Calculated properties

According to DFT-PBEsol, Nb3AsP2 in Cm (Cm order with 50% unlike pairs) has an energy relative to the Cm order with 25% unlike pairs of 3.248 meV/atom.